Calculated properties

| Formula | Space group | Functional | Remark | Mixing enthalpy with respect to Pm Ru$_2$PdNiGe$_4$ and Pm Ru$_2$PdNiSi$_4$ [meV per atom] |
|---|---|---|---|---|
| Ru2PdNiSiGe3 | Cm | GAM | doubtful: it includes the strain energy of another functional's geometry | 16.86 |